Calculated properties

DFT (r2SCAN) run on Al3Ni2 (P-3m1, no. 164), bound Cl–vacancy pair, with the vacancy on the Ni site,, Cl coordinated by 4 Al (remark: not checked against measurements; the lowest interstitial has a host atom off its site, which may take a high barrier to reach; in the undisturbed crystal it would dissolve less, bind to vacancies much more strongly and perhaps move faster) finished: interstitial Cl–vacancy binding energy without zero-point correction (positive = attractive) = 1.50 eV, ZPE-corrected binding energy of interstitial chlorine to the vacancy (positive for attraction) = 1.50 eV
hybrid DFT (HSE06) run on tetragonal rutile O2Sn, Ta-vacancy pair (Ta_Sn–v_Sn), ground-state configuration in each charge state (remark: the supercell may bias an open shell's anisotropy; not checked against measurements) finished: variation in defect formation energy with Fermi level at the top of the valence band, charge state -2, isotropic volume change of -1.5% = 117 meV, variation in defect formation energy with Fermi level at the top of the valence band, charge state -2, isotropic volume change of +1.5% = -140 meV, change in defect formation energy at -2% biaxial strain in the (001) plane for charge state -2, with the Fermi level at the VBM = 312 meV, change in defect formation energy at +2% biaxial strain in the (001) plane for charge state -2, with the Fermi level at the VBM = -384 meV, formation energy at -1% strain under [100] uniaxial stress relative to the unstrained crystal, charge state -2, energetically most favourable orientation, Fermi level at the valence band maximum = 30 meV, formation energy at +1% strain under [100] uniaxial stress relative to the unstrained crystal, charge state -2, energetically most favourable orientation, Fermi level at the valence band maximum = -44 meV
optB86b-vdW on r²SCAN geometries run on RhSi (Pnma), Re migration by the vacancy mechanism, on Rh's site, paired with a vacancy of Rh, axes b < a < c (remark: not checked against measurements) finished: Eb(solute–vacancy), with Eb > 0 for attraction = 0.26 eV
HSE06 on r²SCAN geometries run on a-In–Ga–Zn–O with cation ratio In:Ga:Zn = 1:3:6, Zn atom (bonded to 4 O; 3.45 Å from the defect) at an O vacancy holding two H (charge 0; as two H on metals; the missing O was bonded to 3 In and 1 Zn; nearest metals Zn at 2.3 Å, In at 2.3 Å, In at 2.4 Å, In at 2.5 Å and In at 3.0 Å) (remark: such values missed their lab check; a learned potential made the glass; the sign means little, as η is near 1) finished: ⁶⁷Zn quadrupole coupling constant (C_Q) = -19.9 MHz
harmonic transition-state theory on optB88-vdW//rev-vdW-DF2 run on the reaction Ru(CH2CHCHCH2)(PhEt)* → Ru(cyclo[C(CHCH3)CHCHCHCHCH])(CH2CHCHCH2)* + H* on Ru(0001) precovered with 3.8 NH per nm², 1.59 nm² cell, PhEt: ethylbenzene (remark: the same calculation in rev-vdW-DF2 missed its lab check on clean surfaces' barriers; a bond is so stretched that an adsorbate may be little more than its pieces; may be too fast, as any rise to the separated fragments isn't counted) finished: log10 of the forward rate constant in s⁻¹ at 200 °C = 8.2, log10 of the forward rate constant in s⁻¹ at 300 °C = 8.8, log10 of the forward rate constant in s⁻¹ at 400 °C = 9.3
LAK on r²SCAN geometries run on a-In-Ga-O (cation ratio In:Ga = 1:5), Ga atom (neighbours O at 1.86, 1.91, 2.06 and 2.12 Å; H at 1.58 Å; nearest metal Ga at 3.17 Å; 1.58 Å from the defect) at an O vacancy holding one H (charge -1; as H on metal; the missing O was bonded to 3 Ga; nearest metals Ga at 1.6 Å, Ga at 1.8 Å, Ga at 2.5 Å, Ga at 3.4 Å and Ga at 3.6 Å) (remark: such values missed their lab check; a learned potential made the glass; metals trap two of the electrons, and in HSE06 such forms are almost never as stable as charge +1) finished: ⁷¹Ga quadrupole coupling constant (C_Q) = -17.7 MHz, asymmetry parameter η of the electric field gradient tensor = 0.78
LAK on r²SCAN geometries run on a-In-Ga-O (cation ratio In:Ga = 2:1), O atom (neighbours Ga at 1.88 Å (which has 4 O), Ga at 1.91 Å (4 O), In at 2.30 Å (6 O), In at 2.34 Å (6 O); 3.99 Å from the defect) at an O vacancy holding one H (charge +1; as H on metal; the missing O was bonded to 3 In and 1 Ga; nearest metals In at 2.2 Å, In at 2.2 Å, In at 2.2 Å, Ga at 2.3 Å and Ga at 4.0 Å) (remark: such values missed their lab check; a learned potential made the glass) finished: electric quadrupole coupling constant C_Q of the O-17 nucleus = -3.85 MHz, asymmetry parameter η of the electric field gradient tensor = 0.22
PBEsol on r²SCAN geometries run on orthorhombic Hf0.5Zr0.5O2 thin film between (111)-oriented TiN electrodes, O on N's site (1.2 Å into the electrode from the electrode's outer plane that the polarization points towards; nearest its centre are O at 0.0 Å, Ti at 2.1 Å and Ti at 2.1 Å) in a stack (remark: atoms' shifts narrowly missed their lab check; one small model of the interface; the stack's own moments are left out) finished: initial-state O 1s XPS shift produced by the defect at a single atomic site 3.0 Å from its center = 0.01 eV, initial-state O 1s XPS shift produced by the defect at a single atomic site 3.1 Å from its center = 0.05 eV
LAK on r²SCAN geometries run on AlN (hexagonal, P63mc) with 2.78% Tl occupancy on the Al site (1.3×10²¹ cm⁻³), neutral dopants in a periodic supercell, undoped r2SCAN lattice parameters, without SOC (remark: not checked against measurements) finished: free carriers per dopant in the host bands = 0.00
r²SCAN+rVV10 run on amorphous SiBCN with 8 at.% H (Si28B24N54C8H10 model), one Xe atom, at one cell's bottleneck, in a ring of 5 Si, 2 B, 2 C and 5 N atoms, centred 1.78 Å from the nearest atom of the undisturbed glass, closest contact Xe to B 2.46 Å (remark: the glass is a bond-switching model) finished: hop length = 10.9 Å, largest net host-atom displacement for the hop across the barrier = 1.5 Å, hopping barrier for that one jump from its shallower minimum, using coarser settings = 3.59 eV, barrier height of that single hop above the lower of its two minima, at coarser numerical settings = 3.62 eV
PBEsol ΔSCF on r²SCAN+rVV10 geometries run on bare, unpassivated (101) surface of the anatase polymorph of TiO2, C atom (bonded to 3 H and Al; one of 2 alike) of intact adsorbed AlMe3, surface coverage 0.86 nm⁻² (remark: its lab check passed, but had no case like this) finished: C 1s core ionization energy (relative to the vacuum level of the surface with no adsorbate, calibrated using one experimental peak) = 288.10 eV
hybrid DFT (HSE06) run on β-Ga2O3, C-C pair (C_O–C_O), charge +1, spin 1/2, on the O site with 3 Ga at a mean 1.91 Å and the O site with 3 Ga at a mean 1.91 Å, about Ci symmetry, nucleus: O with 3 Ga at 1.83 to 1.92 Å, 2.9 Å from the atom with the most spin, mean of 2 alike finished: Fermi contact hyperfine coupling a_iso of ¹⁷O = -7.04 MHz, uniaxial hyperfine constant b of the oxygen-17 nucleus (A∥ = a + 2b) = -2.20 MHz, ¹⁷O quadrupolar coupling constant CQ = 6.54 MHz, ηQ = 0.10, Voronoi spin population of the atom = 0.011 electrons, net s-electron spin within the atom's projector augmented-wave sphere = 0.001 electrons
rev-vdW-DF2//r²SCAN+rVV10 run on HCOOH on Ge(100)(2×1) with a single OH and a single H on each dimer, the OH groups aligned on one side of the row, non-dissociative adsorption, θ = 0.78 nm⁻² (remark: not checked against measurements) finished: E_ads (negative for stable adsorption) = -0.82 eV
DFT (r2SCAN) run on an N vacancy near the interface of Si2N2O on Si(001), 0.2 Å into the Si from interface 1 (remark: one site in one model; shallow levels aren't counted; the defect moves or rebonds away from this site) finished: stable charge state q for EF = EV (Si) = 1 e, stable charge state with the Fermi level at the conduction band minimum of Si = -1 e
DFT (r2SCAN) run on orthorhombic O3PbZr, interstitial N atom (N_i) (remark: the guest may have taken a host atom's site) finished: Bader charge on N for defect charge state q = -3 = -1.61 e
LAK on r²SCAN geometries run on a-In-Ga-O (cation ratio In:Ga = 3:1), O atom (bonded to 2 In and 1 Ga; 2.97 Å from the defect) at interstitial H (charge -1; as H on metal; nearest metals In at 1.7 Å, In at 2.1 Å, In at 2.9 Å, Ga at 3.0 Å and In at 3.6 Å) (remark: such values missed their lab check; a learned potential made the glass; usually not the lowest form at this charge; includes a lasting rearrangement of the glass) finished: electric quadrupole coupling constant C_Q of the O-17 nucleus = 4.90 MHz
RPBE on r²SCAN geometries run on N3Nb4 (I4/mmm, no. 139), N-site Os (Os_N), most favorable crystallographically distinct site (remark: not checked against measurements) finished: defect formation energy of dissolved Os, chemical potentials set by bulk Os and N2 = 7.33 eV
transition-state theory on r²SCAN+rVV10 run on hydroxylated α-Al2O3(0001), with 15.3 bridging OH per nm², reaction O-H* + GeF4 → O-GeF3* + HF (first ligand exchange), 1.37 nm² cell (remark: this method missed its lab check on barriers; the products lie above the transition state) finished: log₁₀(k / s⁻¹), barrier crossed from an intermediate, 100 °C = 6.2, log₁₀(k / s⁻¹), barrier crossed from an intermediate, 200 °C = 7.6, log₁₀(k / s⁻¹), barrier crossed from an intermediate, 300 °C = 8.6, log₁₀(k / s⁻¹), barrier crossed from an intermediate, 400 °C = 9.2
hybrid DFT (HSE06) run on alpha-quartz O2Si (P3_221, no. 154), Si-site Tc (Tc_Si), charge -1, spin 2, about C2 symmetry, nucleus: Tc with 4 O at 1.93 to 1.97 Å, part of the defect and with the most spin finished: Voronoi spin population of the atom = 3.272 electrons, net s-electron spin within the atom's projector augmented-wave sphere = 0.028 electrons, PAW-sphere p spin population of the atom = 0.023 electrons, d-projected spin magnetization within the atom's PAW sphere = 2.888 electrons, f-electron spin density integrated over the atomic PAW sphere = 0.002 electrons
RPBE run on W (Im-3m, no. 229), Nb–vacancy pair (Nb_W–v_W), at the global minimum of its migration energy profile (remark: the same calculation in PBEsol missed its lab check) finished: V_rel = -3.6 Å³
hybrid DFT (HSE06) run on CuAu-type In0.5Ga0.5As, In-on-As antisite (In_As), atomically ordered alloy, global-minimum geometry for each charge state q (remark: the spin is unsure; a charge isn't stable at this strain; not checked against measurements) finished: change in defect formation energy at -2% biaxial strain in the (001) plane for charge state +1, with the Fermi level at the VBM = 128 meV
binary-encounter-Bethe (BEB) theory on G0W0 levels//ωB97X-D3(BJ) run on gaseous SiI4, name: silicon tetraiodide (remark: not checked against measurements) finished: total electron-impact ionization cross section Q_ion(10 eV) = 0.200 Å², total electron-impact ionization cross section Q_ion(12 eV) = 2.86 Å², total electron-impact ionization cross section Q_ion(15 eV) = 7.84 Å², total electron-impact ionization cross section Q_ion(20 eV) = 14.4 Å², total electron-impact ionization cross section Q_ion(30 eV) = 21.6 Å², total electron-impact ionization cross section Q_ion(50 eV) = 25.2 Å²
LAK on r²SCAN geometries run on a-InGaZnO4 (low density, 4.75 g/cc), O atom (neighbours Ga at 1.88 Å (which has 4 O), In at 2.07 Å (5 O), In at 2.12 Å (5 O); 2.76 Å from the defect) at an O vacancy with one H 4.1 Å away (charge +1; as H on metal; the missing O was bonded to 2 Ga and 1 Zn; the metals nearest to the vacant site are Zn at 2.0 Å, Ga at 2.5 Å, Ga at 3.3 Å, In at 3.6 Å and In at 3.7 Å) (remark: such values missed their lab check; a learned potential made the glass; includes a lasting rearrangement of the glass) finished: electric quadrupole coupling constant C_Q of the O-17 nucleus = 4.98 MHz, asymmetry parameter η of the electric field gradient tensor = 0.52
DD-PBE0 on HSE06 geometries run on monoclinic O2Zr (P2_1/c, no. 14), Cl-Nb pair (Cl_O–Nb_Zr), charge 0, spin 1, on the O site with 3 Zr at a mean 2.09 Å, about C1 symmetry, nucleus: O with 3 Zr at 2.14 to 2.22 Å and 1 Nb at 2.18 Å, 2.18 Å from the atom with the most spin finished: Fermi contact hyperfine coupling a_iso of ¹⁷O = -0.23 MHz, uniaxial hyperfine constant b of the oxygen-17 nucleus (A∥ = a + 2b) = 2.18 MHz, ¹⁷O quadrupolar coupling constant CQ = 0.59 MHz, Voronoi spin population of the atom = 0.065 electrons
DFT (PBEsol) run on cluster of 4 Re atoms on the clean W termination of WC(0001), lowest-energy structure found, unreacted with the surface (remark: the same calculation in r2SCAN+rVV10 missed its lab check) finished: energy gain per atom on clustering of isolated adatoms (positive if clustering is favorable) = 0.41 eV, E_detach (one atom to an isolated adatom) = 1.00 eV, energy per atom relative to the bulk metal = 1.30 eV, cohesive energy per atom of the adsorbed cluster, including its bonding to the surface, vs. free atoms (positive = bound) = 7.48 eV, energy required to break up into separate 2- and 2-atom clusters on the surface = 1.65 eV
r²SCAN molecular dynamics run on bare MgO(100), recoil ejection of Mg from the surface, kick 25° from the outward normal at a random open azimuth to the Mg atom, which has 5 Mg-O bonds to the surface and lies 0.04 Å below the highest atom, 1.41 nm² cell at 0 K, one trajectory after a recoil of 16.2 eV finished: force pulling the Mg atom back toward the surface at 5.62 fs = 2.78 eV/Å, force pulling the Mg atom back toward the surface at 10.74 fs = 3.93 eV/Å, force pulling the Mg atom back toward the surface at 16.34 fs = 4.75 eV/Å, force pulling the Mg atom back toward the surface at 22.65 fs = 4.03 eV/Å, force pulling the Mg atom back toward the surface at 29.8 fs = 3.01 eV/Å, force pulling the Mg atom back toward the surface at 39.22 fs = 2.41 eV/Å
r²SCAN on r²SCAN+rVV10 geometries run on bare β-Si3N4(0001), surface Si atom (bonded to 3 N, and to F of the adsorbate; 1.7 Å below the adsorbate-free surface's top heavy atom) beside reacted CF4 (split into CF2 (on N) and 2 × F (on Si)), coverage 0.67 per nm² (remark: the surface is metastable, as it has a lower form; other products may be lower) finished: Bader atomic charge q(Si) in the electronic ground state = 3.13 e, final-state Bader charge of Si, including the core-hole charge = 3.18 e
DFT (r2SCAN) run on ordered Hf0.5Zr0.5O2 (Pc, no. 7), W-Y pair (W_Hf–Y_Hf), polar orthorhombic phase, Hf and Zr in alternate (001) planes, charge +1, atom: O with 1 W at 1.82 Å, 1 Zr at 2.36 Å and 1 Y at 2.40 Å, 1.8 Å from the defect finished: ground-state q_Bader(O) = -1.12 e, Δq_Bader(O) relative to the pristine bulk = 0.20 e
LDA on r²SCAN+rVV10 geometries run on substrate-free cubic CeO2 film (Fm-3m fluorite phase, (111) orientation, 6 cation layers), bare 1×2 supercell of 102 Å² with 1 Zr substituting for Ce, dopants at mid-film (remark: not checked against measurements) finished: solution energy (taking up monoclinic ZrO2 and giving off fluorite CeO2) = 0.612 eV per Zr, abs. change in face-to-face E_vac offset (doped vs. undoped) = 0.00 eV
hybrid DFT (HSE06) run on wurtzite AlN (P63mc), C on N's site next to Mg on Al's site, charge +1, spin 1/2, about C1 symmetry, nucleus: Al with 4 N at 1.87 to 1.96 Å, 2.91 Å from the atom with the most spin (remark: this charge is never the stable one; the isotropic part lacks core polarization) finished: ²⁷Al Fermi contact coupling A_iso = 38.5 MHz, b(²⁷Al) = (A∥ − A_iso)/2 = 3.78 MHz
DFT (r2SCAN) run on α-Ga2O3 (R-3c) with Ge on 1.56% of the Ga sites (6.5×10²⁰ cm⁻³), periodic array of neutral dopants, at the undoped r2SCAN lattice, no spin-orbit coupling (remark: the same calculation in HSE06 missed its lab check) finished: EF − EV = 4.337 eV, m*e,opt = 0.375 mₑ, unscreened plasma frequency = 1.54 eV
rev-vdW-DF2 run on reaction Cu(iPr-amd)* → Cu* + iPr-amd* on Al-terminated θ-CuAl2(001) precovered with 2.7 CH3CH(CH2)CH3 per nm², 1.83 nm² cell, iPr-amd: N,N'-diisopropylacetamidinate (remark: the surface itself rearranges; counts from the reactant's rearranged layer; the search may have missed a lower arrangement of the layer) finished: Cu–N distance in the transition state, breaking bond = 2.70 Å, ν_imag of the transition state (magnitude, slab frozen) = 24 cm-1, net atomic Bader charges summed over the adsorbate in the transition state = -1.68 e, change in forward activation energy on including zero-point energy = -0.02 eV